DFT results

* bond cleavage in H2O* to yield OH* and H* on Rh(111) with an acetylacetonate adlayer of 1.9 ligands nm⁻², 1.57 nm² cell, acac: acetylacetonate: harmonic transition-state theory on rev-vdW-DF2 (remark: this method missed its lab check on clean surfaces' barriers; any barrier to entering the layer is left out) log10 of the reactive sticking coefficient at 300 °C, neglecting site blocking by the layer -4.0
* aqueous [Ni(C2H2N3)(C2H3N3)(H2O)4]⁺ ion, octahedral, triplet, ligand bound by 2 ring N, protonated at ring N; ligand, in any protonation state: 1,2,4-triazole: ωB97M-V/SMD//B3LYP-D4 with 12 explicit outer waters total intrinsic atomic orbital (IAO) charge on the outer waters 0.09 e
* gas-phase dissociative ionization e⁻ + LaCl2(NEt2) → LaCl(NEt2) + Cl⁺ + 2 e⁻: ωB97M-V//ωB97X-D3(BJ) (remark: not checked against measurements) thermochemical threshold Eth(0 K) 18.42 eV
* beta-Si3N4 (0001) surface bearing 6.0 NH2 and 6.0 NH per nm², etch step (*N)2SiF2 + HF(g) + NH3(g) → (*N)SiF3 + *NH + NH3(g) (HF breaking the Si-N back bond, with NH3 as the proton's relay; once the site has reacted with 1 HF; the site also has a dative bond to *NH2), A = 1.50 nm² per surface cell: HSE06-D3(BJ)//r2SCAN+rVV10 (remark: not checked against measurements; other bonds change too) minimum ΔE_rxn over the sites sampled (separated reactants → separated products) -1.41 eV
* zinc-blende ZnS [No. 216], F(i): r2SCAN with HSE06 band edges (remark: a lower state may be missing) most positive thermodynamically stable charge state 1 e, lowest stable defect charge state -1 e
* carbon-doped GaP (F-43m) with a dopant concentration of 7.7×10²⁰ atoms/cm³ (3.12% of the phosphorus replaced), periodically doped with neutral impurities, r2SCAN cell parameters from before doping, excluding SOC: LAK on r2SCAN geometries (remark: not checked against measurements) valence band maximum relative to the Fermi level 0.200 eV, conduction band edge energy measured from the Fermi level 2.446 eV
* initially bare Si(100), with buckled dimers (p(2×2)), after adding 13.5 F per nm², one impact of a neutral 15 eV Ar atom, incident along the normal, aimed at a point 0.1 Å from the highest atom, which is F, on a line that passes 0.10 Å from F 1.0 Å above the top and 1.01 Å from Si 0.2 Å below the top, slab at 0 K, depths below the host's highest atom, negative above it: r2SCAN molecular dynamics (remark: the total energy wasn't well conserved; one trajectory, not a mean) E_kin of the projectile at 96.7 fs 0.26 eV, E_kin of the projectile at 138 fs 0.32 eV, E_kin of the projectile at 180 fs 0.19 eV, E_kin of the projectile at 222 fs 0.55 eV, E_kin of the projectile at 294 fs 0.64 eV, E_kin of the projectile at 330 fs 0.61 eV
* H-terminated Ge(111) (one H per top Ge atom) with 2.4 H per nm² replaced by F, reaction H(surface) + 1/2 F2(g) → F(surface) + 1/2 H2(g), A = 1.25 nm² per surface cell: r2SCAN+rVV10 (remark: this method missed its lab check on metals) avg. reaction energy, zero to current coverage -3.21 eV
* B-Ta2O5 [C2/c], Co on Ta's site: r2SCAN r_min(Co–O), charge state q = +5 1.70 Å, displacement of Co from the lattice site in charge state +5 0.59 Å, r_min(Co–O), charge state q = 0 1.68 Å, displacement of Co from the lattice site in charge state 0 0.18 Å, r_min(Co–O), charge state q = -3 1.95 Å, displacement of Co from the lattice site in charge state -3 0.10 Å
* Ru(0001) + 1/4 ML O (hcp hollows, 2×2), band of the antisymmetric deformation of CH3 bonded to Ru (mixed with the antisymmetric deformation of CH3 bonded to In; 2 modes per cell) at the reacting site after the step InMe3 → InMe2* + Me*, A_cell = 1.0 nm²: r2SCAN+rVV10 (remark: such values missed their lab check in r2SCAN+rVV10; the product may have lower forms) lowest harmonic normal-mode frequency within the band 1424 cm-1, harmonic wavenumber of the highest mode in the band 1428 cm-1
* bare tetragonal SrTiO3(001), TiO2-ended, ordered monolayer of the amine C12H27N (R-NH2 → RNH2*, R = dodecyl), areal density 4.95 nm⁻², 3-molecule supercell: optB88-vdW on rev-vdW-DF2 geometries (remark: this kind of calculation missed its lab check; such changes were mostly too negative) Φ_coated − Φ_uncoated (step in E_vac at zero band bending) -2.90 eV
* Mn substituting for Si at the Σ5 (310)[001] symmetric tilt grain boundary in fluorite NiSi2, solute on the Si site 2.1 Å away from the interface plane, boundary area of 0.92 nm² per solute atom: r2SCAN (remark: not checked against measurements) E_seg vs. substitutional solute in bulk NiSi2 (E_seg < 0: segregation favored) 0.45 eV
* polar orthorhombic hafnia [No. 29], nearest-neighbor F(O)–V(O) pair, charge 0, spin 1/2, on the O site with 3 Hf at a mean 2.10 Å and the O site with 4 Hf at a mean 2.18 Å, about C1 symmetry, nucleus: Hf with 7 O at 2.03 to 2.26 Å, 5.9 Å from the atom with the most spin: DD-PBE0 on HSE06 geometries (remark: the electron may be partly the host's own) spin-up minus spin-down electron count in the atom's Voronoi cell 0.004 electrons
* H_i defect in amorphous Ga-Sn oxide, cation ratio Ga:Sn = 1:1, q = -1, O–H group with O–Ga = 1.97, 1.97, 2.29 Å and H···O = 2.32 Å to the next O: r2SCAN (remark: a learned potential made the glass; this method's wavenumbers just missed their lab check) harmonic O-H stretching frequency 3622 cm-1, d(O–H) 0.974 Å, q_Bader(H) 0.60 e
* alpha-gallium(III) oxide [No. 167], Mn(Ga), 1 × 10^20 defects per cm^3, each with charge +1 and 3 unpaired electrons, no phonon scattering by free carriers: HSE06 (partly with r2SCAN force constants) + T-matrix and Boltzmann transport (remark: the same calculation in r2SCAN missed its lab check on dopants that give free carriers; leaves out scattering by the defect's spin or reorientation) mean inverse phonon lifetime at 1.5 THz from the defect mass difference alone 0.011 ns⁻¹, mean inverse phonon lifetime at 2 THz from the defect mass difference alone 0.039 ns⁻¹, mean inverse phonon lifetime at 3 THz from the defect mass difference alone 0.27 ns⁻¹, mean inverse phonon lifetime at 4 THz from the defect mass difference alone 1.7 ns⁻¹, mean inverse phonon lifetime at 6 THz from the defect mass difference alone 4.8 ns⁻¹, mean inverse phonon lifetime at 8 THz from the defect mass difference alone 6.8 ns⁻¹
* a-Al2O3 on a-InGa3Zn2O8, Al atom (bonded to 1 H at 1.64 Å and 3 O at 1.72 to 1.78 Å; bonded to the added H; 1.8 Å into the amorphous Al2O3 from the interface) at an O vacancy with added 2 H (charge +2; 0.1 Å into the amorphous Al2O3 from the interface) in a stack: r2SCAN ΔSCF on HSE06 geometries (remark: atoms' shifts narrowly missed their lab check; one small model of the interface; includes a wider rearrangement of the stack; the frozen core made Al's shifts 12% off in test molecules) ΔEB(Al 2p) relative to the same atom in the defect-free system 0.73 eV
* the reaction Ir(C2H4)2(Cp)* → Ir(C2H4)2* + (Cp)* on Ir(111) precovered with 1.2 (Cp) per nm², 1.61 nm² cell: RPBE//rev-vdW-DF2 (remark: DFT didn't follow the whole path; the reactant is unbound in this method, so this means little) forward activation barrier from the adsorbed reactant 1.63 eV
* aqueous [Ru(HO2)2(H2O)4]²⁺, octahedral, triplet, ligand bound by 2 O, protonated at O ×2; ligand, in any protonation state: peroxide: ωB97M-V/SMD//B3LYP-D4 with 12 explicit outer waters (remark: a ligand is largely a radical, so the oxidation state is only formal) total intrinsic atomic orbital (IAO) charge on the outer waters 0.86 e
* gaseous Ni(CH2CHCH2)Br: ωB97M-V//ωB97X-D3(BJ) lowest-energy spin multiplicity 1
* lone Pd adatom at a step of Ag(100) whose edge runs along a close-packed row: PBEsol (remark: the same calculation in r2SCAN+rVV10 missed its lab check on barriers) terrace migration energy for hopping, upper terrace 0.870 eV, diffusion barrier for hopping along the lower step edge 0.486 eV, Ea for step descent by hopping (initial state at the upper step edge) 1.193 eV, ΔEES for the hopping mechanism, ETS(descent) − ETS(terrace) 0.306 eV, energy barrier for an adatom at the upper step edge to descend by exchange with a step-edge atom 0.492 eV, Schwoebel barrier for exchange at the step edge (descent saddle less terrace saddle) -0.395 eV
* reaction in which aqueous H2O2 oxidizes the silicon–silicon bond of the Si(OH)3-Si(SiH3)2GeH3 cluster model for SiGe, extra explicit H2O: 3, etchant: 1 mol/L, reaction type: multistep oxidation: LC-ωPBE-D3(BJ)/SMD//B3LYP-D4 (remark: this method missed its lab check; the change with temperature is unreliable) log10 k (Eyring, per bond, k in s⁻¹, 80 °C, 1 M etchant) -7.9
* 2H-molybdenum ditelluride [No. 194], Ru(i): HSE06 (remark: a lower state may be missing; unreliable, as a larger cell changes the relaxation energy greatly; this method missed its lab check on levels) E_rel (h⁺ capture at q = -1) 0.36 eV, average phonon energy for hole capture in charge state -1 22 meV
* a-Ga-Zn-O (cation ratio Ga:Zn = 5:1), Ga atom (bonded to 4 O at 1.80 to 1.89 Å) (the 3rd highest in coupling of 3 such), quenched sample no. 7, free of defects: HSE06 on r2SCAN geometries (remark: such values missed their lab check; a learned potential made the glass) ⁷¹Ga C_Q -17.2 MHz
* hexagonal lanthana [No. 164], Ge(La), charge -2, spin 1/2, about C1 symmetry, nucleus: La with 7 O at 2.34 to 2.81 Å, 3.89 Å from the atom with the most spin: DD-PBE0 on HSE06 geometries (remark: this charge is never the stable one) spin-up minus spin-down electron count in the atom's Voronoi cell 0.005 electrons